DFT results

[r²SCAN] sodium and yttrium co-doped ZnO, rocksalt phase, at 8.33% and 8.33% of the cation sites, respectively, stress-free, one quasi-random Zn40Na4Y4O48 cell (remark: not checked against measurements): lattice parameter a = 4.347 Å
[transition-state theory on RPBE with PBEsol's prefactor] single ruthenium adatom at a B step with a triangular microfacet on Ru(0001), with Sn in every third edge site (remark: the same calculation in r2SCAN+rVV10 missed its lab check on barriers; functionals disagree on its spin; the added element's arrangement is assumed): step-edge diffusion hop rate per path along the lower side of the step at 25 °C = 1.8e-05 s⁻¹, step-edge diffusion hop rate per path along the lower side of the step at 100 °C = 0.047 s⁻¹, step-edge diffusion hop rate per path along the lower side of the step at 250 °C = 370 s⁻¹, step-edge diffusion hop rate per path along the lower side of the step at 400 °C = 55000 s⁻¹
[PBEsol] NiAl (space group Pm3̄m, #221), step kink (step edge ∥ [11̄1]) on the (110) surface, unreconstructed, from the vicinal (6 5 -2) surface with kinks 8.3 Å apart and terraces 7.7 Å wide, the sort of kink that has 0.5 fewer Al atoms than the crystal and its terraces would have (remark: not checked against measurements; not converged with the slab's thickness or the k-mesh; negative in at least one functional, perhaps from numerical error or the kinks' interaction; depends on the convention for the step's length, here its perpendicular projection): kink formation energy at chemical potentials midway between the pure elements' limits = 419 meV
[PBEsol on r2SCAN geometries] TaN (space group P-62m), Sn on Ta's site, the lowest of the inequivalent sites, rich limits set by the pure elements or spontaneous vacancies, ignoring other compounds (remark: not checked against measurements; may not be converged with the cell's size): solution energy of Sn under Ta-rich conditions, relative to bulk Sn = 3.91 eV, solution energy of Sn under N-rich conditions, relative to bulk Sn = 1.22 eV
[r2SCAN+rVV10] a-Al₂O₃ (7.2 F/nm²), etch step HCl(g) → Cl (on 1 Al) + H (on 1 O), with the surface's O-Al and O-Al parted (HCl splitting its H-Cl bond, starting over Al and O), 1.11 nm² cell (remark: one patch of a glass that a learned potential made; the surface is metastable, as it has a lower form): ZPE correction to Ea (adsorbed state → TS) = -0.06 eV, transition-state ZPVE relative to that of the separated reactants = 0.00 eV, ZPE(adsorbed reactant state) − ZPE(separated reactants) = 0.06 eV
[optB88-vdW on rev-vdW-DF2 geometries] clean platinum (111) surface, ordered monolayer of the carboxylic acid C9H18O2 (R-COOH → RCOO* + ½ H2, R = octyl), 4.28 molecules per nm², 2 per cell (remark: this kind of calculation missed its lab check; such changes were mostly too negative; noisy by about 0.05 eV): work-function modification Δϕ due to the coating = -2.01 eV
[HSE06] ZrSiO4 (space group I41/amd), Cu on Si's site, with the pure elements as reservoirs (remark: not checked against measurements): formation energy at the VBM for charge state -3 = 19.99 eV
[optB88-vdW//rev-vdW-DF2] the reaction (CH3)3CNH2* + O* → CH3C(CH2)(CH3)NH2* + OH* on Mo(110) precovered with 10.7 O per nm², 1.12 nm² cell (remark: the same calculation in rev-vdW-DF2 missed its lab check on clean surfaces' barriers; the layer has a lower arrangement that the search missed; the layer rearranges into a higher form than its reference, and a lower one may exist): ETS − EIS, with the reactants adsorbed separately as the initial state = 1.64 eV, coverage-induced shift of the transition-state energy from its clean-surface value, both relative to the gas phase = 0.46 eV